Calculated properties

## a-InGaZnO4 model prepared by cooling at 270 K/ps, Zn atom (bonded to 4 O; to 3 O without the defect; 3.43 Å from the defect) at an O vacancy holding one H (charge -1; as H on metal; the missing O was bonded to 2 In and 1 Ga; nearest metals Zn at 1.7 Å, In at 2.0 Å, In at 2.5 Å, Zn at 3.0 Å and Ga at 3.5 Å)
HSE06 on r²SCAN geometries results
remark: such values missed their lab check; a learned potential made the glass; it may ionize in a larger cell; metals trap two of the electrons, and in HSE06 such forms are almost never as stable as charge +1
⁶⁷Zn quadrupolar coupling constant C_Q: -25.5 MHz